Simulation summary

Crystal  Symmetry  System  Functional  Result
ScFe4Si2  P42/mnm  V_Fe[0], 28-atom cell  DFT (PBEsol)  D(E) averaged from about 0.4 eV below to about 0.4 eV above E_F 0.869 states/eV per atom; DOS spin polarization near E_F -3.52 %; total magnetization of the cell 12.82 μB; highest spin magnetic moment among all atomic sites 1.548 μB
IrSn4  -  (100) film, about 13 Å thick, with Pb for the outermost Sn  MVS  workfunction 3.99 eV